First-principles data

formula; space group; case; method; remark; Fermi-contact hyperfine coupling a for silicon-29 [MHz]; A_dip(²⁹Si) (A∥ = A_iso + 2A_dip) [MHz]
4H-silicon carbide; P6_3mc; F substituting for C complexed with vanadium substituting for Si, 4H polytype, charge +2, spin 1, on the hexagonal site of C and the quasi-cubic site of Si, about C1 symmetry, nucleus: Si with 4 C at 1.87 to 1.90 Å, 3.14 Å from the atom with the most spin, mean of 2 alike; PBEsol on HSE06 geometries; the isotropic part lacks core polarization; -19.3; -1.27